Calculated properties

We ran HSE06 on r²SCAN geometries on diffusion of interstitial W in titanium diboride (TiB2) [P6/mmm] (remark: not checked against measurements; a hybrid on so coarse a k-mesh is unreliable in a metal) and found that its activation energy for migration within the (001) plane is 1.77 eV.
We ran r²SCAN on the Co vacancy on Si-terminated fluorite CoSi2(111) (ideal cut, lowest-energy termination) (remark: this method missed its lab check on pure metals' adatoms; the saddle point is unconfirmed; this ideal face wouldn't be stable in equilibrium) and found that its migration barrier is 1.28 eV.
When the La vacancy in the terminating La layer of C15-structured Al2La(111) (ideal bulk termination) is calculated with RPBE (remark: the same calculation in r2SCAN missed its lab check on pure metals' adatoms; another, rearranged cut of this plane is lower; this ideal face wouldn't be stable in equilibrium), the migration barrier is 0.63 eV.
We ran RPBE on diffusion of the Ga(Ni)-V(Ni) complex in orthorhombic nickel monosilicide [Pnma] (path: the lowest for long-range travel along one line) (remark: not checked against measurements) and found that its migration barrier is 2.03 eV.
We ran r²SCAN on diffusion of interstitial B in ordered Hf0.5Zr0.5O2 [Pc] (an ordered alloy, path: the lowest for long-range travel along one line, charge -1) (remark: not checked against measurements) and found that its migration barrier is 1.50 eV.
We ran r²SCAN on diffusion of the Ir self-interstitial along the coincidence interface of IrAl(110) with Ta-terminated WC-type TaN(0001) (coincidence-site match of 9:16 surface cells, θ = 5.9°, TaN strain -0.4%, -4.2%) (remark: this method missed its lab check; an idealized interface; a path might leave an antisite behind; may depend on the cell's width) and found that its migration barrier along [001] is 1.74 eV, its migration barrier along [1-10] is 1.74 eV, its lowest activation energy for migration along the boundary minus that in the bulk is 1.08 eV and its migration barrier in the easiest direction minus the bulk's, plus the segregation energy is -2.81 eV.
When Cu migration by the vacancy mechanism in Ru [P63/mmc] (on Ru's site, paired with a vacancy of Ru) is calculated with PBEsol on r²SCAN geometries (remark: not checked against measurements), the E_m (3D) is 2.17 eV, the maximum saddle-point energy of the dopant-moving jumps, with the lowest dopant–vacancy pair as zero is 1.33 eV and the solute–vacancy binding enthalpy at 0 K (positive when the pair is bound) is 0.25 eV.
When Cu migration by the interstitial mechanism in ZrC [Fm-3m] is calculated with r²SCAN (remark: not checked against measurements), the E_m (3D) is 1.29 eV and the formation energy of the highest transition state for Cu migration, referenced to bulk Cu is 6.11 eV.
When diffusion of the Zr(In)-V(In) complex in cubic diindium trioxide (path: the lowest for long-range travel, charge -2) is calculated with HSE06 (remark: not checked against measurements), the migration barrier is 2.83 eV.
When the Si adatom on the terminating Si layer of I4/mmm-phase Pt2Si(001) (bulk-terminated, minimum-surface-energy termination) is calculated with RPBE (remark: the same calculation in r2SCAN missed its lab check on pure metals' adatoms; this ideal face wouldn't be stable in equilibrium), the migration barrier is 0.19 eV and the ΔE_f + ΔE_m for diffusive transport, stoichiometric crystal at 300 °C is 2.00 eV.
When diffusion of interstitial W in niobium(III) nitride (NbN) [P-6m2] is calculated with r²SCAN (remark: not checked against measurements; a lower path may be missing), the migration energy along [001] is 2.28 eV, the E_m (3D) is 2.59 eV and the formation energy of the highest transition state for W migration, referenced to bulk W is 14.78 eV.
When vacancy-assisted Li migration in ruthenium monoaluminide (RuAl) [Pm-3m] (occupying the Al lattice site, associated with a missing Al atom) is calculated with optB86b-vdW on r²SCAN geometries (remark: not checked against measurements; a structure wasn't relaxed in its final electronic state; an upper bound; activation energies built on it missed their lab check), the E_m (3D) is 3.08 eV and the maximum saddle-point energy of the dopant-moving jumps, with the lowest dopant–vacancy pair as zero is 2.70 eV.
When complex of one Al atom on an Sc site and one Sc vacancy in ScAl [Pm-3m] is calculated with r²SCAN (remark: this method missed its lab check on diffusion in compounds), the migration barrier is 1.61 eV, the E_a of diffusion including the defect formation energy, stoichiometric compound at 300 °C is 3.24 eV and the migration barrier relative to the lowest metastable state along the path is 1.38 eV.
We ran PBEsol on r²SCAN geometries on W migration by the vacancy mechanism in Mo2N [I41/amd] (on Mo's site, paired with a vacancy of Mo) (remark: not checked against measurements; the host's order may not be its lowest; the perfect host can distort, which makes this less sure; a lower path may be missing; activation energies built on it missed their lab check) and found that its migration energy along [100] is 2.67 eV and its maximum saddle-point energy of the dopant-moving jumps, with the lowest dopant–vacancy pair as zero is 2.19 eV.
When vacancy-assisted Co migration in tantalum(III) nitride (TaN) [P-6m2] (occupying the Ta lattice site, associated with a missing Ta atom) is calculated with optB86b-vdW on r²SCAN geometries (remark: not checked against measurements; activation energies built on it missed their lab check), the activation energy for migration within the (001) plane is 2.96 eV, the upper bound on the migration barrier for three-dimensional diffusion is 3.91 eV and the maximum saddle-point energy of the dopant-moving jumps, with the lowest dopant–vacancy pair as zero is 1.48 eV.
When diffusion of the Re(Nb)-V(Nb) complex in bcc columbium (path: the lowest for long-range travel) is calculated with RPBE, the migration barrier is 1.75 eV.
We ran HSE06 on diffusion of interstitial C in rutile germanium(IV) oxide [P42/mnm] (path: the lowest for long-range travel, charge +2) (remark: not checked against measurements) and found that its migration barrier is 3.33 eV, its pressure derivative of the migration barrier, dE_m/dP is 1.4 Å3, its strain derivative of the migration barrier for biaxial strain in the (001) plane (tensile positive) is 8 meV/%, its (∂E_m/∂ε)_min over orientations, uniaxial stress along [100], tension positive is -2 meV/% and its maximum strain derivative of the migration barrier over orientations, uniaxial stress along [100] (tensile strain positive) is 6 meV/%.
When diffusion of interstitial Sn in sinoite (disilicon dinitride oxide) (path: the lowest for long-range travel along one line, charge 0) is calculated with r²SCAN (remark: not checked against measurements), the migration barrier is 1.01 eV, the pressure derivative of the migration barrier, dE_m/dP is 10.5 Å3, the strain derivative of the migration barrier for biaxial strain in the (001) plane (tensile positive) is -137 meV/% and the strain derivative of the migration barrier for uniaxial stress along [100] (tensile strain positive) is 46 meV/%.
When atomic Si(ads) on the Si-terminated (001) plane of MnP-type RhSi (bulk-terminated, minimum-surface-energy termination) is calculated with RPBE (remark: the same calculation in r2SCAN missed its lab check on pure metals' adatoms; its lowest form is Si vacancy plus 2 × Si adatom; a lower path may exist; a lower form of the defect may exist; this ideal face wouldn't be stable in equilibrium), the migration barrier across [010] is 1.06 eV and the transition-state energy relative to the unreconstructed defect for migration perpendicular to [010] is 0.97 eV.
We ran optB86b-vdW on r²SCAN geometries on diffusion of interstitial Cu in elemental tantalum (Ta) [Im-3m] (remark: not checked against measurements; activation energies built on it missed their lab check) and found that its E_m (3D) is 0.03 eV.
When diffusion of the pair of substitutional S and a vacancy on Ni sites along the Σ3 (111)[1-10] symmetric tilt grain boundary in CsCl-type NiAl is calculated with RPBE (remark: not checked against measurements; a lower path may exist), the migration barrier along [1-10] is 1.81 eV, the migration barrier along [11-2] is 1.81 eV, the lowest activation energy for migration along the boundary minus that in the bulk is -0.67 eV and the migration barrier in the easiest direction minus the bulk's, plus the segregation energy is -2.19 eV.
When the Ti adatom on the Si-terminated C54 TiSi2(111) surface (ideal cut, with a the shortest axis and c the longest) is calculated with r²SCAN (remark: this method missed its lab check on pure metals' adatoms; a lower path may exist; uses lower magnetic states in which it wasn't relaxed; another, rearranged cut of this plane is lower; the path runs obliquely to this direction), the migration barrier along [-110] is 1.67 eV, the total activation energy of diffusion (E_form + E_mig) in the [-110] direction, stoichiometric crystal at 300 °C is 2.83 eV, the migration barrier across [-110] is 1.67 eV and the total activation energy of diffusion (E_form + E_mig), direction perpendicular to [-110], stoichiometric crystal at 300 °C is 2.83 eV.
When the Hf vacancy on Al-terminated D022 Al3Hf(112) (top atoms shifted to the lowest form found in the cut's own cell) is calculated with r²SCAN (remark: this method missed its lab check on pure metals' adatoms; may not be converged with the cell's size), the migration barrier along [11-1] is 4.87 eV and the total activation energy of diffusion (E_form + E_mig) in the [11-1] direction, stoichiometric crystal at 300 °C is 5.14 eV.
When Mo migration by the interstitial mechanism in HfO2 [Pca21] (path: the lowest for long-range travel along one line, charge +2) is calculated with r²SCAN (remark: a change of spin could lower the barrier; not checked against measurements), the migration barrier is 2.98 eV.